According to PET-OMat-S (machine-learned potential), BiInRb₂IBr₅ (space group P1, #1) has a bulk modulus of 12 GPa.